With optB88-vdW, we obtain for C18H10F2N2Se4 (space group P-1, triclinic) a calculated band gap of 0.00 eV.
With PBEsol+DMFT, we obtain for Ta3CrAl2C2 (space group P3m1, trigonal) (+1% (0001) biaxial strain) a calculated band gap of 0.00 eV.
Calculations on C2H9N4O4P (space group Cc) (at 1 GPa) with revPBE0 yield a calculated band gap of 7.35 eV.
When Pt0.5Ni0.5 (alloy, disordered fcc, Fm-3m) is measured, the band gap is 0 eV (a metal, no gap). With DFT (PBEsol), we obtain for PtNi (space group R-3m, rhombohedral) (spin polarisation off) a calculated band gap of 0.00 eV.